Simulation summary

crystal; space group; theory; result
LaRhIr2Ga4; R-3m; r²SCAN; "imaginary part of the interband dielectric function at 3 eV 12; imaginary part of the interband dielectric function at 5 eV 6.7"
Zr4PN2S; P-6m2; r²SCAN; "imaginary part of the interband dielectric function at 0.5 eV 23; imaginary part of the interband dielectric function at 0.75 eV 18; imaginary part of the interband dielectric function at 1 eV 21; imaginary part of the interband dielectric function at 1.25 eV 24; imaginary part of the interband dielectric function at 1.5 eV 28; imaginary part of the interband dielectric function at 2 eV 18"
AgZn2Al; R-3m; r²SCAN; "imaginary part of the interband dielectric function at 3 eV 10; imaginary part of the interband dielectric function at 5 eV 2.2"
Ca2PtZn3Ga4; P-4m2; r²SCAN; "imaginary part of the interband dielectric function at 0.5 eV 76; imaginary part of the interband dielectric function at 0.75 eV 45; imaginary part of the interband dielectric function at 1 eV 23; imaginary part of the interband dielectric function at 1.25 eV 16; imaginary part of the interband dielectric function at 1.5 eV 19; imaginary part of the interband dielectric function at 2 eV 13"
La3MgPd2; P4/mmm; r²SCAN; "imaginary part of the interband dielectric function at 0.5 eV 72; imaginary part of the interband dielectric function at 0.75 eV 42; imaginary part of the interband dielectric function at 1 eV 24; imaginary part of the interband dielectric function at 1.25 eV 18; imaginary part of the interband dielectric function at 1.5 eV 16; imaginary part of the interband dielectric function at 2 eV 15"
Sr2Mg3; Cmce; r²SCAN; "imaginary part of the interband dielectric function at 3 eV 3.8; imaginary part of the interband dielectric function at 5 eV 1.9"
Ir2Ga2Si; P-3m1; r²SCAN; "imaginary part of the interband dielectric function at 0.5 eV 31; imaginary part of the interband dielectric function at 0.75 eV 21; imaginary part of the interband dielectric function at 1 eV 10; imaginary part of the interband dielectric function at 1.25 eV 14; imaginary part of the interband dielectric function at 1.5 eV 9.0; imaginary part of the interband dielectric function at 2 eV 7.6"
Ba4Pd3In; Pmm2; r²SCAN; "imaginary part of the interband dielectric function at 3 eV 10; imaginary part of the interband dielectric function at 5 eV 3.2"
Sc3NbSn2C2; P3m1; r²SCAN; "imaginary part of the interband dielectric function at 0.5 eV 49; imaginary part of the interband dielectric function at 0.75 eV 32; imaginary part of the interband dielectric function at 1 eV 18; imaginary part of the interband dielectric function at 1.25 eV 21; imaginary part of the interband dielectric function at 1.5 eV 20; imaginary part of the interband dielectric function at 2 eV 20"
La3AuAl3; C2/m; r²SCAN; "imaginary part of the interband dielectric function at 0.5 eV 62; imaginary part of the interband dielectric function at 0.75 eV 47; imaginary part of the interband dielectric function at 1 eV 31; imaginary part of the interband dielectric function at 1.25 eV 25; imaginary part of the interband dielectric function at 1.5 eV 23; imaginary part of the interband dielectric function at 2 eV 21"
BaSrPd4; F-43m; r²SCAN; "imaginary part of the interband dielectric function at 3 eV 11; imaginary part of the interband dielectric function at 5 eV 6.8"
Mn2CrGa; P4/mmm; r²SCAN; "imaginary part of the interband dielectric function at 3 eV 15; imaginary part of the interband dielectric function at 5 eV 8.7"
Mg3Au8; C2/m; r²SCAN; "imaginary part of the interband dielectric function at 3 eV 7.8; imaginary part of the interband dielectric function at 5 eV 4.3"
RhZn3; I4/mmm; r²SCAN; "imaginary part of the interband dielectric function at 0.5 eV 18; imaginary part of the interband dielectric function at 0.75 eV 29; imaginary part of the interband dielectric function at 1 eV 37; imaginary part of the interband dielectric function at 1.25 eV 27; imaginary part of the interband dielectric function at 1.5 eV 13; imaginary part of the interband dielectric function at 2 eV 10"
Mg5Ge3; I4/mcm; r²SCAN; "imaginary part of the interband dielectric function at 3 eV 24; imaginary part of the interband dielectric function at 5 eV 4.7"
Y2Cu3AuGa4; P-4m2; r²SCAN; "imaginary part of the interband dielectric function at 3 eV 8.5; imaginary part of the interband dielectric function at 5 eV 8.5"